Computed values

We ran LAK with a full core hole on r2SCAN geometries on an O atom (neighbours Ga at 1.78 Å (which has 4 O), Zn at 2.02 Å (4 O), In at 2.18 Å (5 O); 2.22 Å from the defect) at an O vacancy (charge +2; the missing O was bonded to 2 In and 1 Ga; nearest metals In at 2.5 Å, In at 2.6 Å, Ga at 2.6 Å, Ga at 3.2 Å and Zn at 3.2 Å) in a-InGaZnO₄ obtained at a quenching rate of 3 K ps⁻¹ (remark: such values missed their lab check; a learned potential made the glass) and found that its ΔE_onset (O K-edge XAS, relative to the same atom without the defect) is -1.06 eV and its ΔE_centroid (O K-edge XAS, relative to the same atom without the defect) is 0.06 eV.